Relaxed structures from a DFT study of these cases:
- Pd in place of one Rh atom 0.5 Å below the Si-terminated MnP-type RhSi(011) surface; axes b < a < c
- Pd in place of one Rh atom 0.8 Å below the Si-terminated MnP-type RhSi(011) surface; axes b < a < c
- Pd in place of one Rh atom 3.3 Å below the Si-terminated MnP-type RhSi(011) surface; axes b < a < c

They can include metastable forms, forms that only their symmetry keeps from distorting, and reference structures, such as a clean host or a free molecule. Many lattices were held, and may come from another functional. Learned potentials proposed many of the starting structures, and made any amorphous part.

A slab (1 Pd, 31 Rh and 32 Si atoms), relaxed in rev-vdW-DF2 with the first 20 atoms held:
64
Lattice="9.0261 0 0 -2.1576 8.7645 0 0 0 23.6" pbc="T T F"
Si 0.008 1.305 5.5
Si 6.682 4.062 5.5
Si 3.442 5.688 5.5
Si 1.09 8.444 5.5
Rh -0.078 3.615 6.226
Rh 4.418 3.594 6.226
Rh -1.174 7.976 6.226
Rh 3.356 7.998 6.226
Rh 2.271 1.739 6.491
Rh 6.801 1.761 6.491
Rh 1.209 6.143 6.491
Rh 5.705 6.121 6.491
Si 4.537 1.292 7.217
Si 2.185 4.05 7.217
Si -1.054 5.675 7.217
Si 5.619 8.432 7.217
Si 1.077 0.468 8.293
Si 7.751 3.225 8.293
Si 4.511 4.85 8.293
Si 2.159 7.607 8.293
Rh 5.502 2.733 9.061
Rh 1.017 2.767 9.056
Rh -0.089 7.116 9.058
Rh 4.454 7.15 9.054
Rh 3.348 0.878 9.281
Rh 7.894 0.924 9.285
Rh 2.301 5.306 9.273
Rh 6.782 5.26 9.277
Si 5.631 0.441 9.999
Si 3.267 3.192 9.996
Si 0.04 4.826 10.001
Si 6.706 7.573 10.001
Si -0.192 2.372 11.109
Si 5.6 4.003 11.11
Si 3.243 6.75 11.101
Si 0.008 8.383 11.109
Rh 2.071 1.93 11.837
Rh 6.562 1.908 11.841
Rh 0.977 6.284 11.827
Rh 5.511 6.311 11.824
Rh 4.428 0.042 12.033
Rh 8.956 0.074 12.035
Rh 7.861 4.431 12.031
Rh 3.359 4.453 12.03
Si 4.331 2.347 12.767
Si 1.102 3.988 12.81
Si -1.247 6.741 12.799
Si 4.541 8.367 12.797
Si 4.392 5.798 13.944
Si 0.964 1.4 13.971
Si 6.847 3.111 13.965
Si 1.226 7.502 13.971
Rh 7.727 0.922 14.608
Rh 3.332 1.08 14.587
Rh 2.144 5.292 14.605
Rh 6.739 5.419 14.584
Rh 0.009 3.503 14.847
Rh -1.035 7.922 14.835
Rh 3.447 7.87 14.826
Pd 4.555 3.573 14.9
Si -0.058 5.825 15.347
Si 5.721 7.42 15.349
Si 5.548 1.395 15.355
Si 2.245 3.039 15.389

A slab (1 Pd, 31 Rh and 32 Si atoms), relaxed in rev-vdW-DF2 with the first 20 atoms held:
64
Lattice="9.0261 0 0 -2.1576 8.7645 0 0 0 23.6" pbc="T T F"
Si 0.008 1.305 5.5
Si 6.682 4.062 5.5
Si 3.442 5.688 5.5
Si 1.09 8.444 5.5
Rh -0.078 3.615 6.226
Rh 4.418 3.594 6.226
Rh -1.174 7.976 6.226
Rh 3.356 7.998 6.226
Rh 2.271 1.739 6.491
Rh 6.801 1.761 6.491
Rh 1.209 6.143 6.491
Rh 5.705 6.121 6.491
Si 4.537 1.292 7.217
Si 2.185 4.05 7.217
Si -1.054 5.675 7.217
Si 5.619 8.432 7.217
Si 1.077 0.468 8.293
Si 7.751 3.225 8.293
Si 4.511 4.85 8.293
Si 2.159 7.607 8.293
Rh -0.093 7.118 9.043
Rh 5.502 2.734 9.065
Rh 1.017 2.768 9.054
Rh 4.454 7.149 9.059
Rh 3.348 0.879 9.277
Rh 7.897 0.922 9.279
Rh 2.302 5.303 9.279
Rh 6.781 5.26 9.275
Si 5.633 0.443 10.001
Si 3.269 3.195 10.005
Si 0.037 4.827 9.992
Si 6.706 7.572 10.002
Si -0.192 2.367 11.104
Si 5.6 4.001 11.115
Si 3.242 6.75 11.11
Si 0.009 8.382 11.1
Rh 2.083 1.93 11.819
Rh 6.572 1.907 11.833
Rh 0.973 6.285 11.813
Rh 5.51 6.311 11.824
Rh 4.428 0.048 12.027
Rh 8.964 0.071 12.035
Rh 7.859 4.435 12.028
Rh 3.351 4.464 12.054
Si 4.343 2.357 12.798
Si 1.089 3.977 12.776
Si -1.242 6.737 12.794
Si 4.541 8.37 12.796
Si 0.974 1.416 13.957
Si 6.84 3.126 13.972
Si 4.434 5.793 13.975
Si 1.237 7.491 13.952
Rh 7.741 0.941 14.58
Rh 3.315 1.029 14.587
Rh 6.749 5.424 14.598
Pd 2.183 5.335 14.714
Rh 0.058 3.54 14.848
Rh 4.54 3.54 14.826
Rh -1.034 7.924 14.819
Rh 3.459 7.891 14.837
Si 5.543 1.45 15.332
Si 2.292 2.988 15.397
Si -0.095 5.843 15.391
Si 5.727 7.451 15.353

A slab (1 Pd, 31 Rh and 32 Si atoms), relaxed in rev-vdW-DF2 with the first 20 atoms held:
64
Lattice="9.0261 0 0 -2.1576 8.7645 0 0 0 23.6" pbc="T T F"
Si 0.008 1.305 5.5
Si 6.682 4.062 5.5
Si 3.442 5.688 5.5
Si 1.09 8.444 5.5
Rh -0.078 3.615 6.226
Rh 4.418 3.594 6.226
Rh -1.174 7.976 6.226
Rh 3.356 7.998 6.226
Rh 2.271 1.739 6.491
Rh 6.801 1.761 6.491
Rh 1.209 6.143 6.491
Rh 5.705 6.121 6.491
Si 4.537 1.292 7.217
Si 2.185 4.05 7.217
Si -1.054 5.675 7.217
Si 5.619 8.432 7.217
Si 1.077 0.468 8.293
Si 7.751 3.225 8.293
Si 4.511 4.85 8.293
Si 2.159 7.607 8.293
Rh 5.503 2.735 9.062
Rh 1.018 2.766 9.064
Rh -0.087 7.11 9.052
Rh 4.448 7.152 9.064
Rh 3.34 0.884 9.26
Rh 7.899 0.918 9.284
Rh 2.303 5.302 9.278
Rh 6.782 5.257 9.287
Si 5.632 0.455 9.98
Si 3.272 3.188 10.009
Si 0.042 4.824 10.013
Si 6.705 7.568 10.008
Si -0.188 2.361 11.118
Si 5.61 3.989 11.12
Si 3.271 6.707 11.104
Si -0.009 8.369 11.09
Rh 2.095 1.916 11.826
Rh 6.564 1.877 11.844
Rh 1 6.297 11.842
Rh 5.521 6.303 11.859
Rh 8.969 0.065 12.039
Rh 3.368 4.449 12.043
Rh 7.873 4.42 12.045
Pd 4.428 0.047 12.064
Si 4.347 2.39 12.845
Si 1.114 3.976 12.818
Si -1.225 6.736 12.818
Si 4.581 8.352 12.846
Si 0.994 1.38 13.983
Si 6.839 3.09 13.996
Si 4.415 5.757 14.002
Si 1.243 7.459 14.036
Rh 7.754 0.902 14.616
Rh 3.337 1.017 14.609
Rh 2.157 5.282 14.616
Rh 6.761 5.405 14.599
Rh 0.035 3.476 14.85
Rh 4.579 3.515 14.888
Rh -1.017 7.898 14.856
Rh 3.475 7.853 14.876
Si 5.56 1.413 15.375
Si 2.304 3.023 15.368
Si -0.047 5.788 15.378
Si 5.747 7.409 15.373
